We ran DFT-r2SCAN on ZrTaPt8 [Cmmm] and found that its lattice parameter along the a axis is 3.982 Å, its unit cell dimension b is 20.12 Å, its length of lattice vector c is 3.987 Å, its density ρ is 19.06 g cm⁻³ and its mean NN distance is 2.805 Å.
We ran DFT-PBEsol on ScMn3S4 [R-3m] and found that its lattice parameter along the a axis is 7.159 Å, its length of lattice vector c is 8.817 Å, its density ρ is 4.303 g cm⁻³ and its mean NN distance is 2.536 Å.